According to r2SCAN+rVV10, Y dopant on the Hf site at the 180° (010) domain wall in orthorhombic Pca2_1 Hf0.5Zr0.5O2 (Pbca-like wall with tetragonal mode reversed and polar layers in registry, layered cation order along c, q = -1, defect at (0, 0, 0) in the nonpolar parent cell, one defect per 53 Å² of wall) has a shortest Y bond length at the most stable site at the domain wall of 2.17 Å, a Bader charge on Y at the lowest-energy domain-wall site of 2.24 e, a shortest bond distance around Y in the more stable domain of 2.16 Å and a net atomic charge of Y from Bader analysis, preferred domain of 2.24 e.